DFT results

K3WN3(110) slab (space group No. 63) | r²SCAN | E_surf: 0.7 J m-2
CsGeH3 (space group P21/m) | r2SCAN+rVV10 | ΔEf: -0.2 eV/atom
K2CuAuS4 (space group No. 38) | r²SCAN | bulk modulus B0: 21 GPa
CsCu3O2 (space group No. 164) | r2SCAN+U | magnetic moment: 0.0 μ_B/atom
ordered Ba3V2Se0.5S7.5 (space group No. 161) | a learned potential, harmonic, on a structure that the potential relaxed and DFT didn't | MLIP-predicted lowest ω_opt(Γ) (< 0 if imaginary): 23 1/cm | highest zone-centre mode wavenumber from an ML force field neglecting LO/TO splitting: 503 1/cm | phonon ω_min over cell-doubling q (ML potential, < 0 if imaginary): 21 1/cm | imaginary soft-mode frequency from an ML potential (most negative value, 0 if none): 0 1/cm | phonon ω_max (MLIP): 507 1/cm | average phonon frequency from a machine-learning interatomic potential: 197 1/cm
FeNiB2 (space group Amm2), double counting: fixed, bands: r2scan, kelvin: 600 | r2SCAN+DMFT at 600 K with a fixed double counting | relative change in resistivity for a tenfold reduction in the assumed scattering rate: 32 % | paramagnetic-state electron thermal conductivity at 600 K from dynamical mean-field theory: 12.7 W/(m·K)
YB (space group No. 63), spin-orbit: if heavy | isotropic Eliashberg theory in r2SCAN | superconducting critical temperature Tc from the isotropic Eliashberg equations: 0.8 K
InAlO3 (space group No. 33) | r²SCAN | crystallographic density Dx: 5.57 g cm⁻³ | decomposition energy ΔEd (compound minus competing phases): 80 meV per atom | atomisation energy per atom: 5.39 eV/atom